First-principles data

Q: What does r2SCAN+U give for monoclinic La2ZnNiO6 (#12) (remark: elastically unstable)?
A: The elastic constant (C44) is 31.9 GPa, the elastic constant (C55) is 79.7 GPa, the elastic constant (C66) is 5.8 GPa, the elastic constant (C15) is -11.9 GPa, the elastic constant (C25) is -1.3 GPa and the elastic constant (C35) is 0.3 GPa.

Task: estimate the r²SCAN result for orthorhombic VFe2AlB4 (#47).
Answer: elastic constant (C44) 170 GPa, elastic constant (C55) 154 GPa and elastic constant (C66) 207 GPa

Q: What does r²SCAN give for Au2P7 (C2/m)?
A: The elastic constant (C44) is 36.7 GPa, the elastic constant (C55) is 47.4 GPa, the elastic constant (C66) is 43.3 GPa, the elastic constant (C15) is 22.7 GPa, the elastic constant (C25) is -10.5 GPa and the elastic constant (C35) is 25.6 GPa.

Task: estimate the r²SCAN result for triclinic CuB2S4O16 (#2).
Answer: elastic constant (C24) -27.6 GPa, elastic constant (C25) 15.8 GPa, elastic constant (C26) -12.6 GPa, elastic constant (C34) -21.6 GPa, elastic constant (C35) 4.6 GPa and elastic constant (C36) -3.9 GPa